Simulation summary

Ti4CdAu [Pmmn] by HISS (remark: doubtful: it relaxed to a cell whose proportions differ from the given one's by over 8%) -> DOS near E_F (about ±0.4 eV) 0.504 states/eV per atom
Sc₉Al₃SO₂ [P3̄m1] by vdW-DF3-opt1 -> DOS near E_F (about ±0.4 eV) 0.689 states/eV per atom
TiVSn₂S₈ [P3̄m1] by DFT (LDA) -> DOS near E_F (about ±0.4 eV) 0.318 states/eV per atom, spin polarization near the Fermi level 47.46 %, highest spin moment of any atom 1.023 Bohr magnetons
CrPt [P4/mmm], -3% [001] uniaxial strain by mBEEF -> DOS near E_F (about ±0.4 eV) 1.023 states/eV per atom, highest spin moment of any atom 2.876 Bohr magnetons, strain energy 12.26 meV/atom, σ_uniaxial (tensile > 0) -8.590 GPa [lab value: unstrained CrPt (CuAu (L1_0) type, P4/mmm): ordered moment = 2.24 μB (for Cr, 298 K, neutron diffraction)]
ScCr5N6 [C2/m], at 4 GPa by DFT-PBEsol -> DOS near E_F (about ±0.4 eV) 0.785 states/eV per atom, spin polarization near the Fermi level 50.74 %, highest spin moment of any atom 2.213 Bohr magnetons
CuAgGe₄N₆ [Amm2] by rev-vdW-DF2 -> DOS near E_F (about ±0.4 eV) 0.403 states/eV per atom
Ni₃PdPt₄Pb₄ [I4mm], biaxial ε_∥ = -1.5%, (100) plane by DFT-PBEsol -> DOS near E_F (about ±0.4 eV) 0.735 states/eV per atom, strain energy 2.783 meV/atom, mean biaxial stress (tension positive) -1.696 GPa
NbMo₃Se₆Te₂ [P3m1], at p = 2 GPa by DFT (LDA) -> DOS near E_F (about ±0.4 eV) 0.294 states/eV per atom
Ba₄ZnAg₂Al [C2] by DFT-r2SCAN -> DOS near E_F (about ±0.4 eV) 0.825 states/eV per atom, energy measured from that of the Pmm2 ordering with an unlike-pair fraction of 50% -8.168 meV/atom
NbW₃S₄Te₄ [Pm] by rev-vdW-DF2 -> DOS near E_F (about ±0.4 eV) 0.315 states/eV per atom
La₃Cr₂N₆ [I4/mmm], FM by DFT-r2SCAN -> DOS near E_F (about ±0.4 eV) 0.452 states/eV per atom, spin polarization near the Fermi level 85.64 %, highest spin moment of any atom 1.627 Bohr magnetons
CoAg₃Au₃In₅ [P3m1] by DFT-r2SCAN (remark: doubtful: the run may have ended in a false, metastable or unconverged electronic or spin state) -> DOS near E_F (about ±0.4 eV) 0.459 states/eV per atom, spin polarization near the Fermi level -22.56 %, highest spin moment of any atom 2.141 Bohr magnetons